Computed values

amorphous In-Ga oxide (In:Ga = 1:2), Ga atom (bonded to 5 O; to 4 O without the defect; 3.82 Å from the defect) at interstitial H (charge -1; as a hydroxyl; nearest metals Ga at 2.4 Å, In at 2.5 Å, In at 2.8 Å, Ga at 2.9 Å and Ga at 3.0 Å); DFT (r2SCAN) (remark: such values missed their lab check; a learned potential made the glass; it may ionize in a larger cell; metals trap two of the electrons, and in HSE06 such forms are almost never as stable as charge +1); ⁷¹Ga C_Q -25.0 MHz; electric field gradient asymmetry parameter 0.80
amorphous oxide with a metal composition of In:Ga:Zn = 1:1:2, Ga atom (bonded to 4 O at 1.81 to 1.89 Å) (the lower in coupling of 2 such), quenched, defect-free, sample ID 2; DFT (r2SCAN) (remark: such values missed their lab check; a learned potential made the glass); ⁷¹Ga C_Q -12.6 MHz; electric field gradient asymmetry parameter 0.84